pristine (100) face of MgO, ordered monolayer of the thiol C8H18S (R-SH → RS* + H*, R = octyl, H* on a surface anion) by r²SCAN+rVV10 on rev-vdW-DF2 geometries (remark: not checked against measurements; a small difference, which magnifies errors; at one density or more, protons moved, so the layer isn't quite the equation's product) -> differential reaction energy per molecule from 3.25 to 3.79 molecules/nm² (negative = favorable) -0.4 eV, differential reaction energy per molecule from 3.79 to 4.55 molecules/nm² (negative = favorable) -2.0 eV